Calculated properties

Within DFT (LDA), substitutional vanadium on the Ga site in gallium nitride (1/24 substitution) is found to have a net spin moment of the cell of 1.944 μB and a largest spin moment on one atom of 1.938 μB.
Within DFT (r2SCAN), the point defect Sn_Al (next to 7 Ag and 5 Al) in monoclinic Ag5Al7 (space group P2/m) (1/14 substitution) is found to have a density of states within about 0.4 eV of the Fermi level of 0.307 states/eV per atom.
The point defect In_Sn (next to 4 S and 2 Se) in monoclinic HfSnS2Se2 (space group C2/m) (1/4 substitution) was studied in vdW-DF-cx (remark: doubtful: the moment doesn't fit the electron count, so bands are partly filled on this k-mesh), where its net spin moment of the cell equals 0.781 μB and its largest spin moment on one atom equals 0.129 μB.
rhombohedral Y2SnN (space group R-3m) was studied in DFT-PBEsol, where its lowest optical phonon at the zone centre (negative if imaginary) equals 85.87 cm⁻¹.